Simulation summary

With r²SCAN+rVV10, we obtain for CsMoCl4 in P4/mbm a net magnetic moment μ of 0.0 μB/atom.